Computed values

CeYH<sub>2</sub>I<sub>4</sub> (P-6m2, #187) by r2SCAN+rVV10 → effective hole mass parallel to the ab plane 24 mₑ
CuScS<sub>2</sub> (P2/m, #10) by DFT (r2SCAN) → m<sub>h</sub> at 12° to [100] 0.60 mₑ, hole effective mass at 12° from the normal to the ab plane 0.83 mₑ, m<sub>h</sub>* (∥ b) 1.3 mₑ